## monoclinic Ti6Mo2Zn (C2/m, no. 12)
r2SCAN meta-GGA results
quadrupole coupling size (Zn): 3.38 MHz
highest NQR line (Zn): 0.923 MHz

## YMgGaGe2 (P3m1)
r2SCAN meta-GGA results
field gradient Vzz (Y): 0.51 ×10²¹ V/m²
field gradient's asymmetry (Y): 0.00
field gradient Vzz (Mg): 0.25 ×10²¹ V/m²
field gradient's asymmetry (Mg): 0.00
quadrupole coupling size (Mg): 1.22 MHz
highest NQR line (Mg): 0.365 MHz

## orthorhombic Cu3Zn3Ga (Cmmm, no. 65)
r2SCAN meta-GGA results
width of hyperbolic range: 0.00 eV
mean interband ε2 from 800 to 2500 nm: 33

## tetragonal YNi2Ga2 (I4/mmm, no. 139)
r2SCAN meta-GGA results
electrons per atom (filled shells, Y 4d): 2.0
band centre from the Fermi level (filled shells, Y 4d): -2.50 eV
electrons per atom (filled shells, Ni 3d): 8.8
band centre from the Fermi level (filled shells, Ni 3d): -2.09 eV
electrons per atom (filled shells, Ga 4s): 1.2
band centre from the Fermi level (filled shells, Ga 4s): -7.00 eV

## orthorhombic C6H3N5O6 (Pca21, no. 29)
r2SCAN+rVV10 results
energy above hull: 751 meV/atom
cohesive energy: 4.71 eV/atom
density: 1.89 g/cm³

## tetragonal Ba2Zn3Al4Ge (P-4m2, no. 115)
r2SCAN meta-GGA results
mean Bader basin volume (Ba): 26.1 Å³
mean Bader basin volume (Zn): 23.9 Å³
mean Bader basin volume (Al): 17.7 Å³
mean Bader basin volume (Ge): 29.2 Å³

## AgSeS (P2/m)
r2SCAN meta-GGA results
bulk modulus: 58 GPa

## VCu2 (I4/mmm)
r2SCAN meta-GGA results
electrons per atom (filled shells, V 3d): 4.0
band centre from the Fermi level (filled shells, V 3d): -1.64 eV
electrons per atom (filled shells, Cu 3d): 9.7
band centre from the Fermi level (filled shells, Cu 3d): -3.29 eV